Task: estimate the optB88-vdW result for AgMnSe2 (10-10) (space group P-3m1, #164) (9.8 Å thick layer) (remark: doubtful: it includes the strain energy of another functional's geometry).
Answer: surface energy 0.6 J/m²

Q: What does optPBE-vdW give for CaScSe2 (110) (space group P4/mmm, #123) (8.4 Å thick layer) (remark: doubtful: it includes the strain energy of another functional's geometry)?
A: The surface energy is 0.5 J/m².

Q: What does r2SCAN+SOC give for the (11-20) facet of IrB (iridium monoboride) (space group P-6m2, #187) (13.6 Å thick layer)?
A: The surface energy is 2.3 J/m².

Task: estimate the PBEsol result for the (010) surface of Y2Cr2C3 (space group C2/m) (5.0 Å film).
Answer: surface energy 2.4 J/m²

Task: estimate the PBEsol result for TiMoAl2 (010) (space group Imm2, #44) (8.4 Å thick layer).
Answer: surface energy 2.0 J/m²

Q: What does HSE06 give for the (100) surface of Ta3Mo5 (space group I4/mmm) (9.0 Å film) (remark: doubtful: it includes the strain energy of another functional's geometry)?
A: The surface energy is 3.1 J/m².

Q: What does HSE06 give for the (110) surface of ZrAgZn2 (space group Fm-3m) (11.3 Å film) (remark: doubtful: it includes the strain energy of another functional's geometry)?
A: The surface energy is 1.4 J/m².

Q: What does PBEsol give for Pd3Cu (10-10) (space group P6_3/mmc, #194) (9.3 Å thick layer)?
A: The surface energy is 1.7 J/m².

Q: What does PET-MAD-S 1.6 (machine-learned potential) give for the (100) surface of ZnIn2SnSb4 (space group I-42m) (9.6 Å film)?
A: The surface energy is 0.7 J/m².

Q: What does rSCAN give for the (010) facet of CrAs2 (chromium diarsenide) (space group Cmc2_1, #36) (17.0 Å thick layer) (remark: doubtful: it includes the strain energy of another functional's geometry)?
A: The surface energy is 0.9 J/m².

Task: estimate the PBEsol result for ScHf2N3 (10-10) (space group P-3m1, #164) (13.7 Å thick layer).
Answer: surface energy 3.3 J/m²

Q: What does PBEsol give for the (11-20) surface of Na4AgCl5 (space group R-3m) (7.9 Å film)?
A: The surface energy is 0.3 J/m².

Task: estimate the LDA result for AuCuSi (110) (space group F-43m, #216) (10.1 Å thick layer) (remark: doubtful: it includes the strain energy of another functional's geometry).
Answer: surface energy 1.1 J/m²

Task: estimate the HSE06 result for Sc6In2O (111) (space group Fm-3m, #225) (15.4 Å thick layer) (remark: doubtful: it includes the strain energy of another functional's geometry).
Answer: surface energy 1.2 J/m²

Q: What does PBEsol give for LaRuIn (10-10) (space group P-62m, #189) (19.3 Å thick layer)?
A: The surface energy is 1.1 J/m².

Task: estimate the HSE06 result for the (11-20) surface of HgSbAs (space group R3m) (3.9 Å film) (remark: doubtful: it includes the strain energy of another functional's geometry).
Answer: surface energy 0.3 J/m²